We ran HSE06 on r²SCAN geometries on a Zn atom (bonded to 4 O; 2.56 Å from the defect) at an O vacancy (charge 0; the missing O was bonded to 1 Ga and 2 Zn; nearest metals Ga at 1.5 Å, Zn at 1.6 Å, Zn at 2.6 Å, Ga at 2.9 Å and Zn at 3.7 Å) in amorphous oxide with a metal composition of In:Ga:Zn = 1:3:6 (remark: such values missed their lab check; a learned potential made the glass; includes a lasting rearrangement of the glass) and found that its ⁶⁷Zn quadrupolar coupling constant C_Q is -34.1 MHz. We ran scalar-relativistic r²SCAN on the isolated neutral Sb–Ta diatomic system (lowest electronic state found, spin-unrestricted) and found that its difference between the numbers of majority- and minority-spin electrons at 1 Å is 0.00, its difference between the numbers of majority- and minority-spin electrons at 1.1 Å is 2, its difference between the numbers of majority- and minority-spin electrons at 1.2 Å is 2, its difference between the numbers of majority- and minority-spin electrons at 1.3 Å is 2, its difference between the numbers of majority- and minority-spin electrons at 1.8 Å is 2 and its difference between the numbers of majority- and minority-spin electrons at 2 Å is 2. We ran RPBE//rev-vdW-DF2 on the loss of one H atom from adsorbed NH2 to the Mo(321) surface, leaving NH* and H* (remark: not checked against measurements) and found that its Δ_rE for separately adsorbed species is -0.27 eV. When O_i in amorphous InGaZnO4 (charge -1, with O bonded to Ga at 1.86 Å, Ga at 1.94 Å) is calculated with r2SCAN meta-GGA (remark: a learned potential made the glass), the Bader charge q_Bader of that O is -1.04 e. We ran DD-RSH-CAM on the point defect W_B in c-boron nitride and found that its nearest-neighbor W-N distance (charge state 0) is 1.84 Å, its distance of the W atom from the lattice site, charge 0 is 0.16 Å, its nearest-neighbor W-N distance (charge state -1) is 1.84 Å and its distance of the W atom from the lattice site, charge -1 is 0.19 Å. When the gas-phase reaction Rh(MeCp)(chd) + H2 → RhH(chd) + MeCpH (chd: 1,3-cyclohexadiene) is calculated with transition-state theory on ωB97M(2)//PBE0-D3(BJ) (remark: not checked against measurements; the saddle lies below the separated products; oxidative addition wasn't searched), the log10 of the rate per molecule in s⁻¹ at a co-reactant partial pressure of 100 Pa and 200 °C is -19.2, the log10 of the rate per molecule in s⁻¹ at a co-reactant partial pressure of 100 Pa and 300 °C is -14.0 and the log10 of the rate per molecule in s⁻¹ at a co-reactant partial pressure of 100 Pa and 400 °C is -10.6. When the ligand transfer O* + TiF4 → O-TiF3* + F*, which hands F to a top In atom (originally bonded to 5 O) on clean bixbyite In2O3(111) (1.78 nm² cell) is calculated with ωB97M-V//r²SCAN+rVV10 (remark: not checked against measurements), the E_ads of the reactant prior to reaction (more negative = stronger binding) is -1.94 eV. We ran RPBE on rescaled r²SCAN geometries on oxygen trapped by the silicon vacancy in Pd2Si (palladium silicide) [P-62m] (the lowest of the inequivalent Si sites, O next to 1 Si, host Si displaced off the lattice sites, including the vacancy's formation, O taken from O2 gas, removed Si referred to the pure element) (remark: not checked against measurements) and found that its heat of solution without zero-point correction is 1.41 eV and its solution energy E_sol with r²SCAN ZPE is 1.42 eV. We ran CCSD(T)//ωB97X-D3(BJ) on the gas-phase dissociative electron attachment e⁻ + InMe(NMe3) → In(NMe3)⁻ + CH3 (remark: not checked against measurements) and found that its thermochemical threshold at 0 K is 2.25 eV. We ran HSE06 hybrid DFT on the point defect Li_i in m-hafnium oxide (charge 0, spin 1/2, about C1 symmetry, nucleus: Hf with 7 O at 2.05 to 2.23 Å, 3.3 Å from the atom with the most spin) (remark: hardly checked against measurements for such a metal; this charge is never the stable one; the orbital term is left out, and may be large; the isotropic part lacks core polarization) and found that its Hf-177 isotropic HFCC is 16.8 MHz and its b(¹⁷⁷Hf) in A∥ = a + 2b is -0.84 MHz. We ran harmonic transition-state theory on optB88-vdW//rev-vdW-DF2 on the reaction Ru(Me-amd)2* + O* → Ru(CH3NC(CH3)NCH2)(Me-amd)* + OH* on Ru(0001) (Me-amd: N,N'-dimethylacetamidinate) (remark: the same calculation in rev-vdW-DF2 missed its lab check on barriers) and found that its log10 of the forward rate constant in site⁻¹ s⁻¹ at 200 °C and unit coverages is -2.3, its log10 of the forward rate constant in site⁻¹ s⁻¹ at 300 °C and unit coverages is 0.4, its log10 of the forward rate constant in site⁻¹ s⁻¹ at 400 °C and unit coverages is 2.2 and its log10 of the reverse rate coefficient in s⁻¹ per surface site at 300 °C, for unit coverages of the reacting species is 2.8. When an O₂Si≡Si• centre near the SiO2/Si(110) interface (1.4 Å into the amorphous SiO2 from interface 1, total charge +1, reaction: Si-H → bare Si + H in a nearby bond) is calculated with HSE06 + transition-state theory with a kT/h prefactor (remark: one path at one site in one model; this method missed its lab check), the log10 of the ZPE-corrected reverse rate constant in s⁻¹ at 125 °C is 7.1 and the log10 of the ZPE-corrected reverse rate constant in s⁻¹ at 400 °C is 9.7. We ran ωB97M(2)//PBE0-D3(BJ) on the gas-phase reaction Si(NMe2)3(StBu) → Si(NMe2)3(SH) + Me2C=CH2 (remark: not checked against measurements) and found that its ΔH‡_298K for a single step is 231.5 kJ mol⁻¹. We ran r²SCAN + Boltzmann transport with a constant mean free path on BaCu6As2 [P4/mmm] (r2SCAN structure) (remark: not checked against measurements) and found that its transverse ordinary magnetoresistance Δρ/ρ_0 (three-axis mean, B × mean free path = 100 T·nm) is 1.4 %, its transverse ordinary magnetoresistance Δρ/ρ_0 (three-axis mean, B × mean free path = 1000 T·nm) is 32 %, its longitudinal orbital MR ratio [ρ(B) − ρ(0)]/ρ(0) at Bℓ = 100 T nm, three-axis mean is 0.55 % and its longitudinal orbital MR ratio [ρ(B) − ρ(0)]/ρ(0) at Bℓ = 1000 T nm, three-axis mean is 7.5 %. When N-for-O substitution at the (110)-plane 180° ferroelectric domain wall in o-phase (Pca2_1) Hf0.5Zr0.5O2 (with the tetragonal pattern reversed and the polar layers in register, cations ordered in planes that alternate along c, charge -1, defect at (0.25, 0.25, 0.25) of the non-polar parent's cell, 4-fold O site, one defect per 74 Å² of wall) is calculated with HSE06 on r²SCAN+rVV10 geometries (remark: not checked against measurements; uncorrected for its images' field, which can attract the wall), the trapping energy of the defect at the domain wall, positive if attractive is -0.013 eV and the unsigned energy difference of the defect between the two domains is 0.026 eV. When S on Cu's site in CuAl2 [I4/mcm] is calculated with r²SCAN + defect scattering theory (remark: not checked against measurements), the direction-averaged residual resistivity per atomic percent in the dilute limit is 11.5 μΩ cm per at.%, the residual resistivity increase per at.% of defects along [100], dilute limit is 12.7 μΩ cm per at.% and the out-of-plane (c-axis) residual resistivity per at.%, dilute limit is 9.10 μΩ cm per at.%.